Computed values

At the DFT-PBEsol level, monoclinic Cs1 Ir3 Rb2 Te6 (Cm) (remark: doubtful) shows a hole mass (harmonic mean over directions) of 1.057 m_e.
According to r²SCAN+rVV10, tetragonal Br2 Cl2 Pb1 Sr1 (P-4m2) (remark: doubtful) has a hole mass (harmonic mean over directions) of 1.270 m_e.
At the DFT-PBEsol level, monoclinic Br2 Ca2 O2 Zn1 (C2/m) shows a hole mass (harmonic mean over directions) of 1.232 m_e, a shear modulus (Hill average) of 16.65 GPa, a Young's modulus (Hill average) of 44.91 GPa, a Poisson's ratio (Hill average) of 0.349 and a longitudinal speed of sound in a polycrystal of 4.121 km/s.
According to DFT (r2SCAN), tetragonal K1 Na3 Te2 (P-4m2) (remark: doubtful) has a hole mass (harmonic mean over directions) of 1.036 m_e.
At the DFT-PBEsol level, tetragonal Bi1 Br1 Sr4 Te2 (I4/mmm) shows a hole mass (harmonic mean over directions) of 0.358 m_e, a shear modulus (Hill average) of 19.19 GPa, a Young's modulus (Hill average) of 47.82 GPa, an elastic constant C11 of 81.03 GPa and an elastic constant C12 of 9.38 GPa.
At the DFT-PBEsol level, orthorhombic Ag2 Ge1 S4 Sr1 (I222) (remark: doubtful: the gap is so narrow that the bands may be inverted) shows a hole mass (harmonic mean over directions) of 0.373 m_e.
At the r²SCAN+D3(BJ)-ATM level, rhombohedral Ge3 In4 O14 Si1 (R-3m) (remark: doubtful) shows a hole mass (harmonic mean over directions) of 4.642 m_e.
At the DFT-PBEsol level, Ba2Sr2Ti2Te7Se (P1) shows a hole mass (harmonic mean over directions) of 0.623 m_e, a shear modulus (Hill average) of 10.93 GPa, a Young's modulus (Hill average) of 28.82 GPa, a highest zone-centre vibration of the computed cell of 335.9 cm⁻¹, a Poisson's ratio (Hill average) of 0.319 and a longitudinal speed of sound in a polycrystal of 2.795 km/s.
According to DFT (r2SCAN), tetragonal Ag2 Al1 Ga1 S4 (I-4) has a hole mass (harmonic mean over directions) of 0.758 m_e.
At the DFT-PBEsol level, trigonal As2 Be2 Sr1 (P-3m1) shows a hole mass (harmonic mean over directions) of 0.221 m_e, a shear modulus (Hill average) of 41.53 GPa, a Young's modulus (Hill average) of 104.2 GPa, an elastic constant C11 of 147.2 GPa and an elastic constant C12 of 27.80 GPa.
At the DFT (r2SCAN) level, tetragonal As1 Mg4 P2 Rb1 (P4/mmm) shows a hole mass (harmonic mean over directions) of 0.895 m_e.
According to r²SCAN+rVV10, rhombohedral Li2 O6 Si1 Te1 (R3) has a hole mass (harmonic mean over directions) of 2.952 m_e.
At the DFT (LDA) level, tetragonal Be1 Mg1 P4 Sn2 (I-4) shows a hole mass (harmonic mean over directions) of 0.226 m_e.
According to HSE03, cubic Ag1 F6 Fr2 Ga1 (Fm-3m) (remark: doubtful) has a hole mass (harmonic mean over directions) of 2.158 m_e.
According to DFT-PBEsol, tetragonal Ag2 Sr1 Te2 (I4/mmm) has a hole mass (harmonic mean over directions) of 0.396 m_e, a shear modulus (Hill average) of 15.95 GPa, a Young's modulus (Hill average) of 43.27 GPa, an elastic constant C11 of 85.72 GPa and an elastic constant C12 of 24.44 GPa.
At the SOGGA level, tetragonal S1 Se4 Zn5 (I-4m2) shows a hole mass (harmonic mean over directions) of 0.266 m_e.